Calculated properties

- silver deposited on the (100) surface of palladium at 285 K and 0.5 monolayers per second: VASP (PBE) step-down barrier E_down 0.469 eV, log10 of the number of islands per cm² 12.85, exposed seed area fraction after 1 ML of deposition 20.8 %, share of atoms swapped into the seed layer 0.0 %